| compound | space group | theory | volume [Å3/atom] |
|---|---|---|---|
| IrTeBr | P213 | optB86b-vdW | 22.5 |